First-principles data

formula, symmetry, system, method, quadrupole splitting ΔEQ of Au [mm/s], zz component of the Au electric-field-gradient tensor in its principal axis system [×10²¹ V/m²], electric field gradient asymmetry η at the gold nucleus
Ta2CuAu, Pmm2, Mössbauer signal from 197Au nuclei, DFT-r2SCAN, 1.01, 9.38, 0.29